## zircon-type ZrSiO4, ε_[001] = +1.5%, uniaxial
rigid-ion Morse (force field) results
E_strained − E_unstrained: 2.958 meV atom⁻¹
σ_uniaxial (tensile > 0): 5.702 GPa

## orthorhombic Ta2O5 (Cmmm)
HSE06@PBE results
computed bandgap: 3.97 eV
lab value: Ta2O5 (phase not stated): band gap = 4.0 eV (n-type)

## trigonal LiAgB2C2 (P-3m1)
PBE results
mean density of states in a window of roughly ±0.2 eV centred on E_F: 0.085 states/eV per atom

## hexagonal BP (P-6m2)
PBE+D3(BJ) results
mean density of states in a window of roughly ±0.2 eV centred on E_F: 0.296 states/eV per atom
mean carrier speed at the Fermi energy: 15.26 10⁵ m/s
energy relative to wurtzite: 1292 meV atom⁻¹

## rhombohedral CdHfO3 (R3c)
B3LYP results
computed bandgap: 4.53 eV

## half-Heusler VFeSb, cell parameters taken from NbFeSb
LDA results
remark: without LO-TO splitting
highest optical phonon frequency at Γ: 247 cm-1

## tetragonal NbW2Ge3Si3 (I4mm), biaxial ε_∥ = -2%, (100) plane
PET-OMAD-S (machine-learned potential) results
E_strained − E_unstrained: 14.43 meV atom⁻¹
direction-averaged in-plane stress σ_ip (positive for tension): -8.322 GPa

## TiS2, nanosheet
r2SCAN results
ionisation energy: 6.06 eV

## Sn2Ge3Te5 (C2/m)
rev-vdW-DF2 results
atomic volume: 30.3 A^3/atom

## trigonal GeSi11 (P3m1)
PBE results
E_form: 0.01 eV atom⁻¹

## ZrPdGe2Si2 (C2), on the lattice of ZrNiGe2Si2
PBEsol results
mean density of states in a window of roughly ±0.2 eV centred on E_F: 0.484 states/eV per atom

## monoclinic Pt5RuGe2Si (Pm), biaxial ε_∥ = -2%, (100) plane
r2SCAN results
mean density of states in a window of roughly ±0.2 eV centred on E_F: 0.537 states/eV per atom